Computed values

formula  symmetry  case  theory  result
NiVBaP2  I-4m2  biaxially strained by +1.6% in the (110) plane  PBEsol+DMFT  largest paramagnetic-state d-shell local moment at long times 0.780 Bohr magnetons; largest equal-time local magnetic moment of any d shell 1.999 Bohr magnetons; quasiparticle mass enhancement 1/Z 1.719
Y2ZnNi3  R-3m  -  PBEsol+DMFT  largest paramagnetic-state d-shell local moment at long times 0.049 Bohr magnetons; largest equal-time local magnetic moment of any d shell 1.009 Bohr magnetons; quasiparticle mass enhancement 1/Z 1.181
ScPtPdIn  F-43m  -  PBEsol+DMFT  largest paramagnetic-state d-shell local moment at long times 0.016 Bohr magnetons; largest equal-time local magnetic moment of any d shell 0.697 Bohr magnetons; quasiparticle mass enhancement 1/Z 1.006
MoHf2  Cmcm  -  PBEsol+DMFT  largest paramagnetic-state d-shell local moment at long times 0.164 Bohr magnetons; largest equal-time local magnetic moment of any d shell 1.722 Bohr magnetons; quasiparticle mass enhancement 1/Z 1.062
La2CuO4  Cmce  -  PBEsol+DMFT  largest paramagnetic-state d-shell local moment at long times 0.785 Bohr magnetons; largest equal-time local magnetic moment of any d shell 0.916 Bohr magnetons
In2Fe  Fmmm  in the FeSn2 lattice  PBEsol+DMFT  largest paramagnetic-state d-shell local moment at long times 1.546 Bohr magnetons; largest equal-time local magnetic moment of any d shell 2.182 Bohr magnetons; quasiparticle mass enhancement 1/Z 3.763
Ru3NbTaHf  P4mm  -  PBEsol+DMFT  largest paramagnetic-state d-shell local moment at long times 0.172 Bohr magnetons; largest equal-time local magnetic moment of any d shell 1.740 Bohr magnetons; quasiparticle mass enhancement 1/Z 1.153
Nb2B3  Imm2  -  PBEsol+DMFT  largest paramagnetic-state d-shell local moment at long times 0.109 Bohr magnetons; largest equal-time local magnetic moment of any d shell 1.687 Bohr magnetons; quasiparticle mass enhancement 1/Z 1.070